tetragonal BaLaH5 (barium lanthanum hydride) [I41md, No. 109] / r²SCAN / E_f: -0.65 eV atom⁻¹
tetragonal CsGaSe2 (cesium gallium selenide) [I-4m2, No. 119] / r²SCAN+rVV10 / E_f: -1.08 eV atom⁻¹
orthorhombic CuAlCl4 (copper(I) tetrachloroaluminate) [Pmn21, No. 31] / r²SCAN+rVV10 / E_f: -1.44 eV atom⁻¹
orthorhombic LaOsIrSi (lanthanum osmium iridium silicide) [Cmcm, No. 63] / r²SCAN / E_f: -0.75 eV atom⁻¹
cubic K2OsTaO6 (potassium osmium tantalum oxide) [Fm-3m, No. 225] / r²SCAN / E_f: -2.19 eV atom⁻¹
orthorhombic MnCl2 (manganese chloride) [Pnnm, No. 58] / r²SCAN+U / E_f: -1.62 eV atom⁻¹ [lab value: MnCl2 (hexagonal, R-3m): formation enthalpy -481.3 kJ/mol, or -1.663 eV/atom]
rhombohedral Mg4SSb2 [R3m, No. 160] / r²SCAN / E_f: -0.73 eV atom⁻¹
cubic NbMn2As (niobium manganese arsenide) [Fm-3m, No. 225] / GGA-PBE / E_f: -0.08 eV atom⁻¹
trigonal SrCa2N2 (strontium calcium nitride) [P-3m1, No. 164] / r²SCAN / E_f: -0.82 eV atom⁻¹
tetragonal CrThO4 (chromium thorium oxide) [I41/amd, No. 141] / r²SCAN+U+rVV10 / E_f: -3.07 eV atom⁻¹
rhombohedral HfTaC (hafnium tantalum carbide) [R-3m, No. 166] / rev-vdW-DF2 / E_f: -0.64 eV atom⁻¹
monoclinic YMnO3 (yttrium manganite) [P21/m, No. 11] / r²SCAN+U+rVV10 / E_f: -3.01 eV atom⁻¹
tetragonal intermetallic ErTi2Ga4 [I4/mmm, No. 139] / GGA-PBE / E_f: -0.53 eV atom⁻¹
monoclinic Mn3Fe2O6 (manganese iron oxide) [C2/m, No. 12] / r²SCAN+U+rVV10 / E_f: -1.80 eV atom⁻¹
tetragonal Au2WSe4 (gold tungsten selenide) [I-42m, No. 121] / HSE06+D3 / E_f: -0.07 eV atom⁻¹
orthorhombic FeCo5Ge6 (iron cobalt germanide) [Cmmm, No. 65] / r²SCAN / E_f: -0.04 eV atom⁻¹
rhombohedral intermetallic LaCo3 [R-3m, No. 166] / r²SCAN / E_f: 0.06 eV atom⁻¹
Ba2AsBr [R-3m] / GGA-PBE / E_f: -1.64 eV atom⁻¹
orthorhombic Ba2CuLa4O10Pt [Cmmm, No. 65] / r²SCAN / E_f: -2.89 eV atom⁻¹
palladium cobaltate delafossite / GGA-PBE / E_f: -0.84 eV atom⁻¹
monoclinic Sr2MnCrO6 (strontium manganese chromium oxide) [Cm, No. 8] / r²SCAN+U / E_f: -2.58 eV atom⁻¹
ScHfBr4F2 [Cmmm] / r²SCAN+rVV10 / E_f: -2.49 eV atom⁻¹
tetragonal intermetallic NbAl2 [I41/amd, No. 141] / r²SCAN / E_f: -0.41 eV atom⁻¹
Cs2KP7 [P1] / r²SCAN / E_f: -0.51 eV atom⁻¹
orthorhombic MgSe2 (magnesium selenide) [Pnnm, No. 58] / r²SCAN+rVV10 / E_f: -0.96 eV atom⁻¹
hexagonal Ba3FeTe5 (barium iron telluride) [P-62m, No. 189] / r²SCAN+rVV10 / E_f: -1.39 eV atom⁻¹
tetragonal Cs2NiAlO4 (cesium nickel aluminum oxide) [I-4, No. 82] / r²SCAN+U / E_f: -1.95 eV atom⁻¹
rhombohedral SmAgS2 (samarium silver sulfide) [R-3m, No. 166] / vdW-DF-cx / E_f: -1.33 eV atom⁻¹
tetragonal NaAlTe2 (sodium aluminum telluride) [I4/mcm, No. 140] / r²SCAN / E_f: -0.83 eV atom⁻¹
cubic GaCr4Se8 (gallium chromium selenide) [F-43m, No. 216] / GGA-PBE / E_f: -0.54 eV atom⁻¹
orthorhombic RbAuTe (rubidium gold telluride) [Cmcm, No. 63] / GGA-PBE / E_f: -0.68 eV atom⁻¹
orthorhombic Na3Al2Sn2Sb (sodium aluminum tin antimonide) [Cmcm, No. 63] / r²SCAN+rVV10 / E_f: -0.28 eV atom⁻¹